First-principles data

Compound	Space group	Functional	Share of the slab functional's gap that the face keeps [%]
LiHg2InTe4	I-42m	derived from a search for surface states (r2SCAN+rVV10)	100